First-principles data

Crystal	Space group	Theory	Remark	Formation energy [eV/atom]	measured
InAl3N3As	Pm	HSE06 hybrid DFT	-	-0.7	-
Mg3BaO4	Cmmm	DFT (PBEsol)	-	-2.4	-
AlCuLa2	Pmm2	DFT (PBEsol)	-	-0.2	-
Al2In3Sb5	I-4m2	r2SCAN+D4	-	-0.2	-
SnNb2Ti	P42/mmc	optB88-vdW	doubtful: it includes the strain energy of another functional's geometry	-0.2	-
CaMgSeS	Amm2	DFT-LDA	-	-1.7	-
Ga4InP2As3	I-4m2	DFT (PBEsol)	-	-0.3	-
Ga3AgAs2Se2	P-4m2	DFT (PBEsol)	-	-0.3	-
HfCa6Se2S6	Fm-3m	PET-OMat-S (machine-learned potential)	-	-2.0	-
Nb2N	Pnnm	HSE06 hybrid DFT	doubtful: it includes the strain energy of another functional's geometry	-1.0	Nb2N (phase not stated): formation enthalpy -248.6 kJ/mol (298 K)
GaPt2Hf2Sb	I-42d	r2SCAN+D3(BJ)	-	-1.1	-
AuAsSe4	P-1	HSE06+D3(BJ)	-	0.1	-
BaH2CdO2Cl2	P3m1	TPSS	-	-1.5	-
Pb2CuS3	Immm	DFT-LDA	-	-0.5	-
TiNbGe	P-62m	TM	doubtful: it includes the strain energy of another functional's geometry	-0.7	-
HfTiN2	R-3m	r2SCAN meta-GGA	-	-1.9	-
GaAl3Ru6W2	I4mm	SCAN+rVV10	doubtful: it includes the strain energy of another functional's geometry	-0.5	-
Mo4Ti3Ta	Pmmm	HSE06 hybrid DFT	-	0.0	-
Zn3HgMg2Se6	P3m1	AM05	doubtful: it includes the strain energy of another functional's geometry	-0.8	-
Sn2Mo	I4/mcm	DFT-LDA	-	0.0	-
Hf4ZnGa	I422	revTPSS	-	-0.3	-
In5NP4	R3m	DFT-LDA	doubtful: it includes the strain energy of another functional's geometry	-0.1	-
Sr2CP2BrI	Cm	DFT (PBEsol)	-	-1.0	-
AcNaPH	P4/nmm	HSE06 hybrid DFT	-	-0.9	-
CdAlSiN3	P21	MS-B86bl	-	-0.7	-
Ge3Sb2S6	R3m	DFT-LDA	doubtful: it includes the strain energy of another functional's geometry	-0.3	-
In2NaKSi2	P4mm	HSE06 hybrid DFT	doubtful: it includes the strain energy of another functional's geometry	0.0	-
Zr2CO	P4mm	SevenNet-l3i5 (machine-learned potential)	-	-1.6	-
Cu2FeCa3O6	C2/m	DFT-LDA	doubtful: it includes the strain energy of another functional's geometry	-2.2	-
ZnRhPtTa	I-4m2	r2SCAN meta-GGA	-	-0.7	-
FrCdICl2	P4/mmm	LAK	-	-1.6	-
Ga3Al2P4N	R3m	DFT (PBEsol)	-	-0.4	-